First-principles data

At the r2SCAN level, KAgCuF6 (space group C2/c) shows a magnetization M of 0.00 μB per atom.
At the r2SCAN+U level, Cs4Fe5O10 (space group I-4) shows a V/N of 18.7 A^3/atom.
According to PBE force theorem, mean field, MnAlSi (space group P4/nmm) (transition: Curie) has a mean-field Curie temperature from the magnetic force theorem of 708 K.
At the r2SCAN+rVV10 level, BaSrSb (space group I4/mmm) (element: F) shows an average binding energy Eb of F in the voids of the host lattice of 6.08 eV per atom, a relative volume change on filling with fluorine of -2.9 %, an inserted F per f.u. of 0.5, a decomposition energy after filling with fluorine (negative if stable) of 40 meV/atom and an average binding energy of inserted F of 6.08 eV.